Simulation summary

We ran binary-encounter-Bethe (BEB) theory on Hartree-Fock orbitals with an ωB97M-V threshold on gaseous SF6 (name: sulfur hexafluoride) (remark: not checked against measurements; its ionization threshold is unsure) and found that its electron-impact TICS at 20 eV is 0.370 Å², its electron-impact TICS at 30 eV is 2.45 Å², its electron-impact TICS at 50 eV is 5.41 Å², its electron-impact TICS at 70 eV is 6.88 Å², its electron-impact TICS at 100 eV is 7.75 Å² and its electron-impact TICS at 200 eV is 7.52 Å².